DFT results

Formula  Symmetry  System  Theory  Remark  Smallest-magnitude principal value of the ¹⁷O hyperfine tensor [MHz]  ¹⁷O principal hyperfine coupling constant (middle by magnitude) [MHz]  ¹⁷O A-tensor eigenvalue of largest magnitude [MHz]  Core spin-polarisation contribution to A_iso(¹⁷O) [MHz]
alpha-Al₂O₃  R3̄c, no. 167  F–La defect pair (F_O–La_Al), charge 0, spin 1/2, about C1 symmetry, nucleus: O with 4 Al at 1.86 to 1.98 Å, 1.9 Å from the atom with the most spin  HSE06  this charge is never the stable one  -55.7  -55.8  -68.6  2.23
m-ZrO₂  -  Ir substitutional on Zr (Ir_Zr), charge +3, spin 2, about C1 symmetry, nucleus: O with 1 Ir at 1.92 Å and 2 Zr at 2.15 to 2.16 Å, 1.92 Å from the atom with the most spin  HSE06  -  -0.38  3.88  -13.1  4.69
ordered Hf₀.₅Zr₀.₅O₂  Pc, no. 7  Ga–La defect pair (Ga_Hf–La_Zr), polar orthorhombic phase, Hf and Zr in alternate (001) planes, charge -1, spin 1/2, about C1 symmetry, nucleus: O with 2 Zr at 2.05 to 2.16 Å and 1 Hf at 2.13 Å, 2.68 Å from the atom with the most spin  HSE06  this charge is never the stable one  0.59  0.67  -8.46  2.35
beta-Ga₂O₃  C2/m, no. 12  Hf–Li defect pair (Hf_Ga–Li_Ga), charge +1, spin 1, on the Ga site with 4 O at a mean 1.84 Å and the Ga site with 6 O at a mean 2.00 Å, about C1 symmetry, nucleus: O with 3 Ga at 1.86 to 2.00 Å, 4.95 Å from the atom with the most spin  HSE06  -  -4.51  -4.56  -36.0  8.84
C  Fd-3m  Mg on C's site next to O on C's site, charge +2, spin 1, about C3v symmetry, nucleus: O with 3 C at 1.58 Å and 1 Mg at 1.77 Å, part of the defect, 3.03 Å from the atom with the most spin  HSE06  -  9.95  9.95  10.3  0.55
wurtzite ZnO  P63mc  Bi on Zn's site, charge +2, spin 1/2, about C3v symmetry, nucleus: O with 4 Zn at 1.92 to 1.98 Å, 3.15 Å from the atom with the most spin, mean of 6 alike  HSE06  -  -1.71  -1.74  -4.27  0.62
MgO  -  Na–vacancy defect pair (Na_Mg–V_Mg), charge +1, spin 2, about C2v symmetry, nucleus: O with 5 Mg at 2.12 to 2.23 Å, 2.91 Å from the atom with the most spin, mean of 2 alike  HSE06  -  16.2  17.4  -67.2  23.9
α-quartz SiO₂  P3₂21, no. 154  Al–K defect pair (Al_Si–Kᵢ), charge +1, spin 1/2, about C1 symmetry, nucleus: O with 1 Si at 1.67 Å and 1 Al at 1.79 Å, with the most spin  HSE06  HSE06, which gave the structure, may spread the hole too far  45.7  46.0  -231  77.4
rutile TiO₂  P4₂/mnm, no. 136  Os substitutional on Ti (Os_Ti), charge 0, spin 1, about D2h symmetry, nucleus: O with 2 Ti at 1.90 to 1.97 Å and 1 Os at 2.01 Å, 2.01 Å from the atom with the most spin, mean of 4 alike  HSE06  -  2.09  3.36  -10.2  2.85
argutite (GeO₂)  -  N–Si defect pair (N_O–Si_Ge), charge 0, spin 1/2, about C2v symmetry, nucleus: O with 3 Ge at 1.89 to 1.90 Å, 2.51 Å from the atom with the most spin  HSE06  -  3.25  6.11  7.14  0.12
GaP  -  O–Zn defect pair (O_P–Zn_Ga), charge -1, spin 1/2, about Cs symmetry, nucleus: O with 2 Ga at 1.94 Å and 1 Zn at 2.12 Å, part of the defect, 2.75 Å from the atom with the most spin  HSE06  this charge is never the stable one  -168  -168  -194  3.05
cassiterite (SnO₂)  -  Cu substitutional on Sn (Cu_Sn), charge 0, spin 3/2, about C2v symmetry, nucleus: O with 1 Cu at 1.92 Å and 2 Sn at 2.05 Å, 1.92 Å from the atom with the most spin  HSE06  the ground state is unsure  -17.9  -18.0  -45.9  7.39
AlN  -  O–Zn defect pair (O_N–Zn_Al), charge +1, spin 1/2, about Cs symmetry, nucleus: O with 3 Al at 1.88 to 1.91 Å and 1 Zn at 2.15 Å, part of the defect, 3.34 Å from the atom with the most spin  HSE06  -  1.51  3.36  3.81  0.14
monoclinic HfO2  P21/c  S on O's site next to Y on Hf's site, charge 0, spin 1/2, on the O site with 3 Hf at a mean 2.08 Å, about C1 symmetry, nucleus: O with 3 Hf at 2.06 to 2.24 Å and 1 S at 2.35 Å, 2.35 Å from the atom with the most spin  HSE06  this charge is never the stable one  -7.32  -8.14  -149  40.4